DFT results

When the orthorhombic antiperovskite Ba3GeO (001) surface (7.4-Å-thick slab) is calculated with HSE06, the E_vac − E_CBM is 1.48 eV. When a neutral vacancy on the Co sublattice (site 2 of 2) in Fe4Co3Ni (R-3m, #166) (32-atom supercell) is calculated with r2SCAN, the density of states within about 0.4 eV of the Fermi energy is 0.712 states/eV per atom, the spin polarisation near the Fermi level is -62.79 %, the total magnetic moment per cell is 72.27 Bohr magnetons and the maximum atom-resolved spin moment is 3.175 Bohr magnetons. When the FePdP (100) surface (P4/nmm, #129) (10.8-Å-thick slab) is calculated with r2SCAN, the specific surface energy is 1.23 J m⁻². When the CsAuF6 (11-20) surface (R-3, #148) (11.9-Å-thick slab) is calculated with r2SCAN+SOC (remark: doubtful: it includes the strain energy of another functional's geometry), the specific surface energy is 0.10 J m⁻².